First-principles data

Compound & Space group & Functional & Result \\
\hline
SrMg2Bi2 & C2/m, no. 12 & r2SCAN+D4 & volume 31.6 Å³/atom \\
Mg2Zn3Se4Te & R3m, no. 160 & DFT-PBEsol & formation energy -0.77 eV/atom \\